DFT results

tetragonal Ta₂O₅ in I4/mmm, no. 139 by SCAN (remark: doubtful: it includes the strain energy of another functional's geometry) → E_f -2.92 eV atom⁻¹; vs lab value: Ta2O5 (β, orthorhombic): formation enthalpy = -2047.3 kJ/mol
CaMnB4C4 in P4/m by MACE-MPA-0 (machine-learned potential) → E_f 0.04 eV atom⁻¹
TiReSe4 in P-6m2 by PBE+D3(BJ) → E_f -0.57 eV atom⁻¹
zincblende MgSe by rSCAN → E_f -1.47 eV atom⁻¹; vs lab value: MgSe (phase not stated): formation enthalpy = -1.414 eV/atom
orthorhombic AgK₂Sb in Cmcm, no. 63 by PET-OMAD-S (machine-learned potential) → E_f -0.38 eV atom⁻¹
orthorhombic GeSi₂O₆ in C222, no. 21 by DFT-PBE (remark: doubtful: it includes the strain energy of another functional's geometry) → E_f -2.39 eV atom⁻¹
Cd5Hg3Te8 in Pm, Pm order with 54% unlike pairs by DFT (LDA) → E_f -0.27 eV atom⁻¹
trigonal Ge₂Sc₂Te₅ in P3̄m1, no. 164, P-3m1 order with 14% unlike pairs by DFT (LDA) (remark: doubtful: it includes the strain energy of another functional's geometry) → E_f -0.68 eV atom⁻¹
orthorhombic Ti₂LaNaO₆ in Amm2, no. 38 by DFT-PBE → E_f -3.04 eV atom⁻¹
Si3Sb4 in I-43d by PET-MAD-S 1.6 (machine-learned potential) → E_f 0.36 eV atom⁻¹
rhombohedral GaInZn₃O₆ in R3m, no. 160 by r²SCAN+D3(BJ) → E_f -1.81 eV atom⁻¹
VGeSi in F222 by r²SCAN+rVV10 → E_f -0.26 eV atom⁻¹
monoclinic V₅WN₆ in C2/m, no. 12 by MACE-MPA-0 (machine-learned potential) → E_f -0.85 eV atom⁻¹
rhombohedral Ga₆InSb₇ in R3m, no. 160 by PET-OMAD-S (machine-learned potential) → E_f -0.11 eV atom⁻¹
trigonal Al₆Nb₃Hf₃C₁₀ in P3̄m1, no. 164 by DFT-PBEsol → E_f -0.46 eV atom⁻¹
trigonal ReWSSe₃ in P3m1, no. 156 by MACE-MPA-0 (machine-learned potential) (remark: doubtful: it includes the strain energy of another functional's geometry) → E_f -0.36 eV atom⁻¹